Calculated properties

the aqueous reaction H2O + Si(OH)3(OSi(OH)(OSi(OH)3)2) → Si(OH)4 + Si(OH)3(OSi(OH)2(OSi(OH)3)) (undissociated molecules at 1 mol/L in pure water, no explicit solvent) was studied in r²SCAN-D4/SMD//B3LYP-D4 (remark: checked against only a few measurements), where its Gibbs energy of reaction at 25 °C equals 18.1 kJ/mol. An O atom (bonded to 3 Ga; 2.64 Å from the defect) at an O vacancy (charge +2; the missing O was bonded to 1 Ga and 2 Zn; nearest metals Ga at 2.3 Å, Zn at 2.9 Å, Ga at 2.9 Å, Zn at 2.9 Å and Ga at 3.3 Å) in amorphous Ga-Zn oxide (Ga:Zn = 5:1) was studied in LAK on r²SCAN geometries (remark: such values missed their lab check; a learned potential made the glass), where its quadrupole coupling C_Q of ¹⁷O equals 6.14 MHz. A Ga atom (with a share of the trapped electrons; neighbours O at 1.88, 1.90 and 1.96 Å; nearest metal Zn at 2.51 Å; 1.62 Å from the defect) at an O vacancy (charge 0; the missing O was bonded to 2 In, 1 Ga and 1 Zn; nearest metals Ga at 1.6 Å, Zn at 1.7 Å, In at 2.5 Å, In at 3.2 Å and Ga at 3.8 Å) in low-density amorphous structure of InGaZnO4 at 5.24 grams per cubic centimetre was studied in HSE06 ΔSCF on r²SCAN geometries (remark: not checked against measurements; a learned potential made the glass), where its core-level Ga 2p binding-energy shift (relative to its element's mean in the defect-free film) equals -0.75 eV. Within optB88-vdW//rev-vdW-DF2, Ir(C2H4)F5 adsorbed on the Ir(111) surface (remark: the same calculation in rev-vdW-DF2 missed its lab check) is found to have a formation energy (against Ir(s), CH4(g), HF(g) and H2(g)) of 3.34 eV. The reaction HfCl4 → HfCl3* + Cl* at a full inhibitor layer of acetylacetone (enol) (bound by Hacac → C5H7O2* + ½ H2; 2.4 per nm²), less one molecule per cell, on clean (111) facet of Pt (1.67 nm² cell, gas at 10 Pa) was studied in transition-state theory on optB88-vdW//r²SCAN+rVV10 (remark: not checked against measurements; from a constrained structure, not a true saddle; with estimated vibrations), where its Arrhenius activation energy of the reaction from the adsorbed state (250 °C) equals 0.33 eV, its log10 of the rate constant of the reaction from the adsorbed state in s⁻¹ (250 °C) equals 10.0, its log10 of the reverse rate constant in s⁻¹ (250 °C) equals 12.9 and its log10 of the forward rate per site in s⁻¹, ignoring the reverse reaction (250 °C) equals 4.1. Si-Ge bond breaking by OH⁻(aq) in SiGe modeled as a Si(GeH3)(OH)2-GeH3 cluster (3 further explicit waters, etchant at 1 mol/L, associative path) was studied in DLPNO-CCSD(T)/CBS//B3LYP-D4 plus ωB97M-V/SMD solvation (remark: this method missed its lab check; the change with temperature is unreliable; ωB97M-V's barriers for Ge and SiGe are far above those from measured etch rates), where its log10 of the Eyring rate per bond in s⁻¹ (80 °C, 1 mol/L of etchant) equals 4.5. Within PBEsol, fcc Cu Σ9 (221)[1-10] symmetrical tilt grain boundary with In impurity (one solute atom per 0.77 nm²) (remark: only its sign in r2SCAN was checked against measurements) is found to have a Rice-Wang change in the work of separation per solute atom (negative if embrittling) (solute left where the cleavage finds it) of -0.79 eV. A C atom (bonded to 3 H and C; one of 2 alike) of intact adsorbed acetone on hydroxylated monoclinic HfO2(-111) surface (2.3 terminal OH/nm², 2.3 bridging OH/nm²) (coverage 0.76 per nm²) was studied in HSE06 ΔSCF on r²SCAN+rVV10 geometries (remark: its lab check passed, but had no case like this; a bond of the surface opens), where its core-level C 1s binding energy (from the vacuum level of the adsorbate-free surface, calibrated to one measured line) equals 289.99 eV. S_O in t-zirconium oxide was studied in DD-RSH-CAM, where its transition level above valence band (+2/0) equals 3.21 eV and its transition level below conduction band (+2/0) equals 3.45 eV. Within PBE0-D3(BJ)/SMD//B3LYP-D4 with 12 explicit outer waters, the aqueous equilibrium [GaF3(H2O)3] ⇌ [GaF3(OH)(H2O)2]⁻ + H⁺ (remark: the same calculation in ωB97M-V/SMD missed its lab check; the method's mean absolute error on like measurements is 2.2 log units) is found to have a pKa at 25 °C of 8.0. Cl substituting for Al at the coincidence interface of Al3Sc(111) with O-terminated α-quartz SiO2(0001) (one solute atom per 0.87 nm², matched at 3:4 surface cells, rotated by 30°, SiO2 strained by 1.7% and 1.7%) was studied in r2SCAN (remark: not checked against measurements; an idealized interface, with no sites tried inside the SiO2; the partner has distorted; a lower structure may exist), where its segregation energy from a substitutional site in bulk Al3Sc (negative if bound) (most stable site) equals -3.93 eV. Within rev-vdW-DF2//r²SCAN+rVV10, the reaction [C7H17NO2Si]H* + MoCl5 → [C7H17NO2Si]MoCl4* + HCl at a full inhibitor layer of (3-aminopropyl)triethoxysilane (bound by APTES + H* → SiC7H18NO2* + C2H6O; 1.4 per nm²) on amorphous SiO2 with 4.1×10¹⁴ OH/cm² (1.45 nm² cell) (remark: not checked against measurements; one patch of a glass that a learned potential made; the separated products may be too high; the slab has a lower form) is found to have a reaction energy (from the separated reactants to the separated products) of -0.28 eV. gaseous TaS2⁺ (cation of: tantalum disulfide) was studied in ωB97M-V//ωB97X-D3(BJ), where its ground-state spin multiplicity equals 1. Within rev-vdW-DF2, an adatom of Au on the Se face on free-standing monolayer WSSe (Janus 2H) (remark: its spin or shape changed in this method; not checked against measurements) is found to have a binding energy of the free neutral atom to the sheet (positive if bound) of 0.84 eV. Within ωB97M-V/C-PCM//B3LYP-D4, the reaction of SiH(OH)(NH2)(SiH3) with H2O in water to give Si(OH)2(NH2)(SiH3) and H2 (undissociated molecules at 1 mol/L in pure water, no explicit solvent) (remark: checked against only a few measurements) is found to have a Gibbs energy of reaction at 25 °C of -93.8 kJ/mol. A Hf atom (bonded to 7 O at 2.05 to 2.25 Å; 5.9 Å into the amorphous HfO2 from the interface) in a stack of HfO2-on-silicon system with (001) substrate orientation was studied in HSE06 (remark: one small model of the interface), where its intrinsic-atomic-orbital (IAO) charge of Hf (ground state) equals 1.52 e. Within PBEsol (partly with r²SCAN force constants) + T-matrix and Boltzmann transport, Hf_In in zinc-blende indium(III) phosphide (charge +1, no free-carrier scattering, 1e20 defects/cm³) (remark: the same calculation in r2SCAN missed its lab check on dopants that give free carriers; the defect's scattering is probably a little low) is found to have a mean phonon-defect scattering rate (0.5 THz) of 0.092 ns⁻¹, a mean phonon-defect scattering rate (1 THz) of 2.7 ns⁻¹, a mean phonon-defect scattering rate (1.5 THz) of 31 ns⁻¹, a mean phonon-defect scattering rate (2 THz) of 35 ns⁻¹ and a mean phonon-defect scattering rate (3 THz) of 4.4 ns⁻¹. Within PBEsol, wurtzite AlN with Mg on 8.33% of the cation sites and Si on 8.33% of the cation sites ((0001) film at 0% biaxial strain, one quasi-random Al40Mg4Si4N48 cell) (remark: the same calculation in r2SCAN+rVV10 missed its lab check) is found to have an electromechanical coupling kt² of 7.7 %. Within RPBE, an ordered alloy with C on 1 of 32 Si sites in Si (Fd-3m) (neutral Si31C cell of symmetry I-43m, in shear on (111) along [11-2], other stresses relaxed) is found to have a true shear stress (at 1.4% shear strain) of 0.79 GPa, a true shear stress (at 3.5% shear strain) of 1.90 GPa, a true shear stress (at 7% shear strain) of 3.58 GPa, a true shear stress (at 10.5% shear strain) of 4.95 GPa, a true shear stress (at 14% shear strain) of 6.01 GPa and a true shear stress (at 17.5% shear strain) of 6.66 GPa. An O atom (bonded to 3 In and 1 Zn; 2.74 Å from the defect) at interstitial H (charge +1; as a hydroxyl; nearest metals Zn at 2.2 Å, Zn at 2.4 Å, Zn at 2.5 Å, In at 2.6 Å and In at 2.7 Å) in amorphous In-Zn oxide (In:Zn = 1:1) was studied in HSE06 on r²SCAN geometries (remark: such values missed their lab check; a learned potential made the glass; includes a lasting rearrangement of the glass), where its quadrupole coupling C_Q of ¹⁷O equals 2.27 MHz. Within ωB97M(2)//PBE0-D3(BJ), the gas-phase reaction InCl2(OH) → InCl2 + OH (remark: not checked against measurements) is found to have a bond dissociation enthalpy at 298 K of 348.8 kJ/mol. Within rev-vdW-DF2 on r²SCAN+rVV10 geometries, one Ir atom on free-standing monolayer 1H-MoS2 with one S vacancy in the top face, under 6% biaxial tensile strain (remark: the same calculation in r2SCAN+rVV10 missed its lab check) is found to have a binding energy (at its deepest site, against the free atom, positive if bound) of 6.65 eV and an energy relative to the free atom (at the transition state for passing through) of -5.21 eV. Within r2SCAN, a stack of HfO2 on GaAs(110) (interface 2, the lower (110) face of GaAs against HfO2) (remark: one small model of the interface; the same calculation in HSE06 missed its lab check) is found to have a valence band offset (VBM of GaAs less that of amorphous HfO2) of 2.56 eV and a conduction band offset (CBM of amorphous HfO2 less that of GaAs) of 1.03 eV. the aqueous cleavage of the Si-C bond of SiF3-CH3 (a cluster model of a low-k organosilicate) by OH⁻ (3 further explicit waters, etchant at 1 mol/L, associative path) was studied in ωB97M-V/SMD//B3LYP-D4 (remark: this method missed its lab check), where its Gibbs energy of the reactant complex relative to the separated reactants (25 °C) equals 31.8 kJ/mol, its Gibbs energy of the first transition state relative to the separated reactants (Si-O forms and H transfer, 25 °C) equals 36.9 kJ/mol, its Gibbs energy of the intermediate relative to the separated reactants (adduct, 25 °C) equals -47.0 kJ/mol, its Gibbs energy of the second transition state relative to the separated reactants (Si-O forms, Si-C breaks and H transfer, 25 °C) equals 93.1 kJ/mol and its Gibbs energy of the product complex relative to the separated reactants (25 °C) equals -149.4 kJ/mol. F on C's site next to P on C's site in 4H-SiC (P63mc) (4H polytype, charge +2, on the C site with 4 Si at 1.89 Å, atom: P with 4 Si at 2.16 to 2.22 Å, part of the defect) was studied in HSE06 ΔSCF on r²SCAN geometries (remark: such values missed their lab check, which had only other elements), where its core-level P 2p binding-energy shift (relative to P on Si's site at charge +1) equals -2.61 eV. Within r²SCAN+rVV10, wurtzite AlN with La on 16.7% of the cation sites ((0001) film at -1% biaxial strain, one quasi-random Al40La8N48 cell) (remark: not checked against measurements) is found to have a static permittivity perpendicular to c (at fixed strain) of 11.06 and a static permittivity along c (at fixed strain) of 13.02. antipolar orthorhombic (Pbca) HfO2 with Al on 12.5% of the cation sites, Ti on 6.25% of the cation sites and compensating vacancies on 3.12% of the O sites (stress-free, one quasi-random Hf26Al4Ti2O62 cell) was studied in r2SCAN (remark: not checked against measurements), where its shortest edge of the pseudocubic cell equals 4.957 Å, its middle edge of the pseudocubic cell equals 5.020 Å and its longest edge of the pseudocubic cell equals 5.160 Å. an α-phase In2Se3 monolayer (at -4% biaxial strain, in a form that is polar, but stacked as AbBaC, on the polar form's lattice) was studied in r2SCAN (remark: not checked against measurements), where its energy relative to the polar form equals 12.51 meV per 5-atom cell. Within r2SCAN, a W atom (bonded to 1 O at 2.11 Å and 10 W at 2.63 to 3.19 Å; in the electrode's outer plane) in a stack of amorphous Al2O3 between W(110) electrodes with 6.2 more O per nm² (remark: one small model of the interface; the stack has a lower, rebuilt form) is found to have a Bader charge of W (ground state) of 0.23 e. Within PBE0-D3(BJ)/SMD//B3LYP-D4 with no outer waters, [Zn(H2O)6]²⁺ + H3SiO4⁻ = [Zn(H3SiO4)(H2O)5]⁺ + H2O (aqueous) (ligand, in any protonation state: silicate) (remark: the same calculation in ωB97M-V/SMD missed its lab check; the method's mean absolute error on like measurements is 8.8 log units) is found to have a log10 of the binding constant at 25 °C of 9.9. the aqueous conversion of [Ce(H2O)8]³⁺ (square antiprismatic, doublet) to [Ce(H2O)9]³⁺ (tricapped trigonal prismatic, doublet) (balanced by liquid water) was studied in r²SCAN-D4/SMD//B3LYP-D4 with no outer waters (remark: not checked against measurements; Ce's f orbital was held fixed, which can move it by several kJ/mol), where its standard Gibbs energy change at 25 °C equals -5.6 kJ/mol. Within r²SCAN ΔSCF on r²SCAN+rVV10 geometries, an F atom (in F3S; bonded to S; one of 3 alike) of reacted SF4 (split into F3S (on Ru) and F (on Ru)) on Ru(0001), with a quarter layer of O in hcp hollows (2×2) (coverage 0.99 per nm²) (remark: not checked against measurements; other products may be lower) is found to have a core-level F 1s binding-energy shift (relative to F bonded to S in gaseous SF4, the mean over its unlike such atoms, after adding the adsorbate-free surface's work function) of -2.64 eV, an initial-state part of the F 1s shift (relative to F bonded to S in gaseous SF4, the mean over its unlike such atoms, after adding the adsorbate-free surface's work function) of 0.52 eV and a final-state (screening) part of the F 1s shift (relative to F bonded to S in gaseous SF4, the mean over its unlike such atoms, after adding the adsorbate-free surface's work function) of -3.16 eV.